Measurements on VO2 (P42/mnm) find a formation enthalpy of -713 kJ/mol (tetragonal).
Q: What does LDA give for rutile VO2 (space group P42/mnm) (remark: doubtful: it includes the strain energy of another functional's geometry)?
A: The energy of formation is -2.74 eV per atom.

Task: estimate the PBE result for ZnCdO2 (space group Cm, monoclinic).
Answer: energy of formation -1.20 eV per atom

Task: estimate the rSCAN result for BaSrMg4Bi4 (space group P-3m1, trigonal) (1/1 superlattice) (remark: doubtful: it includes the strain energy of another functional's geometry).
Answer: energy of formation -0.77 eV per atom

Q: What does PBEsol give for InGaAsBi (space group Pmm2, orthorhombic)?
A: The energy of formation is -0.05 eV per atom.

Q: What does revPBE give for TiMo2RuC2 (space group Imm2) (remark: doubtful: it includes the strain energy of another functional's geometry)?
A: The energy of formation is -0.20 eV per atom.

Q: What does LDA give for CuNiMnIn (space group P4/nmm, tetragonal) (1/1 superlattice) (remark: doubtful: it includes the strain energy of another functional's geometry)?
A: The energy of formation is 0.10 eV per atom.

Task: estimate the r2SCAN result for Cu3TeSe (space group Pmm2, orthorhombic) (3/3 superlattice) (remark: doubtful: it includes the strain energy of another functional's geometry).
Answer: energy of formation -0.09 eV per atom

Q: What does PET-OMAD-S (machine-learned potential) give for a sheet of indium sesquitelluride (remark: doubtful: it includes the strain energy of another functional's geometry)?
A: The energy of formation is -0.22 eV per atom.

Task: estimate the PET-OMAD-S+D3(BJ) (machine-learned potential) result for a sheet of cadmium dichloride.
Answer: energy of formation -1.10 eV per atom

Q: What does SevenNet-0 (machine-learned potential) give for CsCl-type LiMg?
A: The energy of formation is -0.05 eV per atom.

Q: What does PET-OMat-S (machine-learned potential) give for TaNbC (space group P3m1, trigonal)?
A: The energy of formation is -0.57 eV per atom.

Q: What does PBEsol give for TaNb5C3N3 (space group P31m, trigonal) (1/1 superlattice)?
A: The energy of formation is -0.98 eV per atom.

Q: What does r2SCAN+SOC give for Ti2TaNbMo4 (space group P2/m, monoclinic) (1/1 superlattice) (remark: doubtful: it includes the strain energy of another functional's geometry)?
A: The energy of formation is -0.07 eV per atom.

Q: What does PBE give for Ti4P2IBr (space group P-6m2) (1 + 1 superlattice)?
A: The energy of formation is -0.75 eV per atom.

Q: What does r2SCAN+rVV10 give for Pb2Sn2TeSSe2 (space group P4/mmm, tetragonal) (2/2 superlattice) (remark: doubtful: it includes the strain energy of another functional's geometry)?
A: The energy of formation is -0.49 eV per atom.

Task: estimate the LDA result for Hf3Zr3C2N2 (space group R32, rhombohedral) (1/1 superlattice) (remark: doubtful: it includes the strain energy of another functional's geometry).
Answer: energy of formation -1.25 eV per atom

Task: estimate the LDA result for Sn4S2SeTe (space group Pm, monoclinic) (remark: doubtful: it includes the strain energy of another functional's geometry).
Answer: energy of formation -0.42 eV per atom

Q: What does AM05 give for Ti2Mo2CN (space group Imm2, orthorhombic) (remark: doubtful: it includes the strain energy of another functional's geometry)?
A: The energy of formation is -0.67 eV per atom.

Q: What does PBE give for GaSbAl2N2As2 (space group P3m1, trigonal) (1/1 superlattice)?
A: The energy of formation is -0.02 eV per atom.

Task: estimate the PBE+D3(BJ) result for HfSn3Se4S4 (space group Cm, monoclinic) (2/2 superlattice).
Answer: energy of formation -0.68 eV per atom

Q: What does RPBE give for Ta2SnPbS4 (space group P-3m1, trigonal) (1/1 superlattice) (remark: doubtful: it includes the strain energy of another functional's geometry)?
A: The energy of formation is -0.74 eV per atom.

Task: estimate the LDA result for NbWSeSTe2 (space group P3m1, trigonal) (2/2 superlattice).
Answer: energy of formation -0.55 eV per atom

Task: estimate the LAK result for AuAgInSn (space group P2/m) (2 + 2 superlattice) (remark: doubtful: it includes the strain energy of another functional's geometry).
Answer: energy of formation 0.07 eV per atom

Q: What does PBEsol give for BaAl2Ga2 (space group Cmm2) (2 + 2 superlattice)?
A: The energy of formation is -0.37 eV per atom.

Q: What does PET-OMat-S (machine-learned potential) give for NbW3 (space group R-3m)?
A: The energy of formation is -0.04 eV per atom.

Task: estimate the SevenNet-l3i5 (machine-learned potential) result for Ta2NbVC4 (space group P-6m2, hexagonal) (1/1 superlattice).
Answer: energy of formation -0.16 eV per atom

Q: What does PBEsol give for HfTiMo2CN3 (space group P3m1, trigonal) (1/1 superlattice)?
A: The energy of formation is -0.84 eV per atom.

Task: estimate the MACE-MPA-0 (machine-learned potential) result for zinc-blende SiGe.
Answer: energy of formation 0.03 eV per atom

Task: estimate the PBE+D3(BJ) result for Mg2STe (space group R3m) (remark: doubtful: it includes the strain energy of another functional's geometry).
Answer: energy of formation -1.10 eV per atom

Q: What does LDA give for PdNiSi2 (space group Pmmn) (remark: doubtful: it includes the strain energy of another functional's geometry)?
A: The energy of formation is -0.52 eV per atom.

Q: What does PET-OMAD-S (machine-learned potential) give for InGa3As2SbP (space group Pm) (2 + 2 superlattice)?
A: The energy of formation is -0.21 eV per atom.

Q: What does LDA give for Ga2ScAlAs4 (space group Pc, monoclinic) (2/2 superlattice) (remark: doubtful: it includes the strain energy of another functional's geometry)?
A: The energy of formation is -0.40 eV per atom.